Calculated properties

According to DD-r2SCAN, B_i in c-BN (total magnetic moment 1 μB for q = +2 and 0 μB for q = +1) (remark: one charge is never the lowest (negative U); such values missed their lab check) has a relaxation energy (charge +2, from the geometry of charge +1) of 1.26 eV and a relaxation energy (charge +1, from the geometry of charge +2) of 2.88 eV. At the hybrid DFT (HSE06) level, Ir_Zr in monoclinic ZrO2 (total magnetic moment 1 μB for q = 0 and 0 μB for q = -1) (remark: such values missed their lab check) shows a relaxation energy (charge 0, from the geometry of charge -1) of 0.82 eV, a Huang Rhys factor (charge 0, from the geometry of charge -1) of 15, an effective phonon energy (charge 0, along the 0/-1 configuration coordinate) of 46 meV, a relaxation energy (charge -1, from the geometry of charge 0) of 0.82 eV, a Huang Rhys factor (charge -1, from the geometry of charge 0) of 15 and an effective phonon energy (charge -1, along the 0/-1 configuration coordinate) of 45 meV. According to hybrid DFT (HSE06), Zn_Si in zincblende SiGe [F-43m, #216] (ordered alloy, total magnetic moment 1 μB for q = -1 and 0 μB for q = -2) (remark: from an extrapolated curve; such values missed their lab check) has a relaxation energy (charge -1, from the geometry of charge -2) of 0.06 eV and a Huang Rhys factor (charge -1, from the geometry of charge -2) of 3.3. According to hybrid DFT (HSE06), the (H_i–V_O) defect complex in quartz (SiO2) [P3221, #154] (spin-polarized, total moment 1 μB at charge state 0 and 0 μB at charge state -1, not the lowest-energy structure but a metastable one at charge state 0) (remark: one charge is never the lowest (negative U); such values missed their lab check) has a relaxation energy (charge 0, from the geometry of charge -1) of 2.18 eV and a relaxation energy (charge -1, from the geometry of charge 0) of 2.67 eV. At the hybrid DFT (HSE06) level, the (O_i–O_i) defect complex in InGaZnO4 [P2/m, #10] (cation-ordered structure, total magnetic moment 0 μB for q = 0 and 1 μB for q = -1, metastable configuration at q = 0) (remark: a lower electronic state was found; it has rearranged away from the named sites; one charge is never the lowest (negative U); the pair isn't bound at some charges; from an extrapolated curve; such values missed their lab check) shows a relaxation energy (charge -1, from the geometry of charge 0) of 4.30 eV. According to DFT (r2SCAN), the (S_N–Mn_Ga) defect complex in wurtzite GaN [P63mc, #186] (total magnetic moment 3 μB for q = +2 and 4 μB for q = +1) (remark: the pair isn't bound at some charges; such values missed their lab check) has a relaxation energy (charge +2, from the geometry of charge +1) of 0.47 eV, a Huang Rhys factor (charge +2, from the geometry of charge +1) of 10, an effective phonon energy (charge +2, along the +2/+1 configuration coordinate) of 37 meV, a relaxation energy (charge +1, from the geometry of charge +2) of 0.56 eV, a Huang Rhys factor (charge +1, from the geometry of charge +2) of 12 and an effective phonon energy (charge +1, along the +2/+1 configuration coordinate) of 39 meV. According to hybrid DFT (HSE06), Ti on Zn's site in zinc-blende ZnS [F-43m] (net spin 1 μB at charge +1 and 2 μB at charge 0) (remark: such values missed their lab check) has a relaxation energy (charge +1, from the geometry of charge 0) of 0.38 eV, a Huang Rhys factor (charge +1, from the geometry of charge 0) of 12, an effective phonon energy (charge +1, along the +1/0 configuration coordinate) of 30 meV, a relaxation energy (charge 0, from the geometry of charge +1) of 0.38 eV, a Huang Rhys factor (charge 0, from the geometry of charge +1) of 12 and an effective phonon energy (charge 0, along the +1/0 configuration coordinate) of 30 meV. At the HISS level, N_O in ZrSiO4 [I41/amd, #141] (spin-polarized, total moment 0 μB at charge state +5 and 1 μB at charge state +4, not the lowest-energy structure but a metastable one at charge state +4) (remark: it has rearranged away from the named sites; the same atoms are lower as another defect; an unsure charge correction; such values missed their lab check) shows a relaxation energy (charge +5, from the geometry of charge +4) of 3.91 eV and a relaxation energy (charge +4, from the geometry of charge +5) of 0.61 eV. At the DD-r2SCAN level, the (V_O–Ga_Zn) defect complex in B4 ZnO (spin-polarized, total moment 0 μB at charge state +3 and 1 μB at charge state +2, not the lowest-energy structure but a metastable one at charge state +3) (remark: one charge is never the lowest (negative U); the pair isn't bound at some charges; from an extrapolated curve; such values missed their lab check) shows a relaxation energy (charge +2, from the geometry of charge +3) of 1.23 eV and a Huang Rhys factor (charge +2, from the geometry of charge +3) of 53. At the DD-r2SCAN level, the (Cl_C–Be_Si) defect complex in 4H-SiC (at the h site of C and the k site of Si, spin moment 1 μB in charge state 0 and 0 μB in charge state -1) (remark: depends on the cell's size; such values missed their lab check) shows a relaxation energy (charge 0, from the geometry of charge -1) of 0.58 eV, a Huang Rhys factor (charge 0, from the geometry of charge -1) of 9.0, an effective phonon energy (charge 0, along the 0/-1 configuration coordinate) of 60 meV, a relaxation energy (charge -1, from the geometry of charge 0) of 0.45 eV, a Huang Rhys factor (charge -1, from the geometry of charge 0) of 6.6 and an effective phonon energy (charge -1, along the 0/-1 configuration coordinate) of 61 meV. According to DD-r2SCAN, Pt_Al in wurtzite AlN [P63mc, #186] (total magnetic moment 1 μB for q = -2 and 0 μB for q = -3) (remark: such values missed their lab check) has a relaxation energy (charge -2, from the geometry of charge -3) of 1.03 eV, a Huang Rhys factor (charge -2, from the geometry of charge -3) of 60, an effective phonon energy (charge -2, along the -2/-3 configuration coordinate) of 14 meV, a relaxation energy (charge -3, from the geometry of charge -2) of 1.02 eV, a Huang Rhys factor (charge -3, from the geometry of charge -2) of 47 and an effective phonon energy (charge -3, along the -2/-3 configuration coordinate) of 18 meV. At the DFT (r2SCAN) level, Ir_Ga in zincblende GaAs [F-43m, #216] (total magnetic moment 2 μB for q = 0 and 3 μB for q = -1) (remark: the spin is unsure; such values missed their lab check) shows a relaxation energy (charge 0, from the geometry of charge -1) of 0.11 eV, a Huang Rhys factor (charge 0, from the geometry of charge -1) of 7.9, an effective phonon energy (charge 0, along the 0/-1 configuration coordinate) of 13 meV, a relaxation energy (charge -1, from the geometry of charge 0) of 0.12 eV, a Huang Rhys factor (charge -1, from the geometry of charge 0) of 8.1 and an effective phonon energy (charge -1, along the 0/-1 configuration coordinate) of 14 meV. According to DD-r2SCAN, Ca on Hf's site next to interstitial F in monoclinic HfO2 [P21/c] (net spin 1 μB at charge -2 and 0 μB at charge -3, in a metastable form at charge -2) (remark: one charge is never the lowest (negative U); such values missed their lab check) has a relaxation energy (charge -2, from the geometry of charge -3) of 1.53 eV, a Huang Rhys factor (charge -2, from the geometry of charge -3) of 44, an effective phonon energy (charge -2, along the -2/-3 configuration coordinate) of 30 meV, a relaxation energy (charge -3, from the geometry of charge -2) of 1.78 eV, a Huang Rhys factor (charge -3, from the geometry of charge -2) of 50 and an effective phonon energy (charge -3, along the -2/-3 configuration coordinate) of 32 meV. According to DFT (r2SCAN), Re_Ga in zincblende GaP (total magnetic moment 0 μB for q = 0 and 1 μB for q = -1) (remark: such values missed their lab check) has a relaxation energy (charge 0, from the geometry of charge -1) of 0.16 eV, a Huang Rhys factor (charge 0, from the geometry of charge -1) of 8.3, an effective phonon energy (charge 0, along the 0/-1 configuration coordinate) of 17 meV, a relaxation energy (charge -1, from the geometry of charge 0) of 0.14 eV, a Huang Rhys factor (charge -1, from the geometry of charge 0) of 7.9 and an effective phonon energy (charge -1, along the 0/-1 configuration coordinate) of 16 meV. According to DD-r2SCAN, Fe_Hf in HfSiO4 [I41/amd, #141] (spin-polarized, total moment 7 μB at charge state +1 and 6 μB at charge state 0, not the lowest-energy structure but a metastable one at charge state +1) (remark: the spin is unsure; from an extrapolated curve; such values missed their lab check) has a relaxation energy (charge +1, from the geometry of charge 0) of 1.24 eV and a Huang Rhys factor (charge +1, from the geometry of charge 0) of 35. At the DFT (r2SCAN) level, the (Si_i–Bi_Si) defect complex in diamond cubic Si [Fd-3m, #227] (spin-polarized, total moment 0 μB at charge state +1 and 1 μB at charge state 0, not the lowest-energy structure but a metastable one at charge state 0) (remark: from an extrapolated curve; such values missed their lab check) shows a relaxation energy (charge 0, from the geometry of charge +1) of 0.08 eV and a Huang Rhys factor (charge 0, from the geometry of charge +1) of 9.4.